First-principles data

compound; case; theory; remark; quadrupole coupling C_Q of ⁶⁷Zn [MHz]
gallium zinc oxide (amorphous, 1 Ga per 2 Zn); "Zn atom (bonded to 4 O; 2.54 Å from the defect) at interstitial H (charge +1; as a hydroxyl; nearest metals Ga at 2.5 Å, Zn at 2.5 Å, Zn at 2.8 Å, Ga at 3.0 Å and Zn at 3.3 Å)"; LAK on r2SCAN geometries; "such values missed their lab check; a learned potential made the glass; includes a lasting rearrangement of the glass"; -16.6